DFT results

Crystal  Space group  Functional  Electrons per atom (filled shells, K 3p)  Band centre from the valence band top (filled shells, K 3p) [eV]  Electrons per atom (filled shells, Cm 6d)  Band centre from the valence band top (filled shells, Cm 6d) [eV]  Electrons per atom (filled shells, Cm 5f)  Band centre from the valence band top (filled shells, Cm 5f) [eV]
K4Cm2(CO3)3F4  C2  r2SCAN  6.0  -12.01  1.0  -3.97  7.1  -0.82